[VASP (HSE06, coarse mesh)] GaIn3As4: radiative coefficient B = 0.425 10⁻¹⁰ cm³/s, log10 of the direct electron Auger coefficient Cn = -27.88 cm⁶/s, height of the lowest X or L valley = 0.623 eV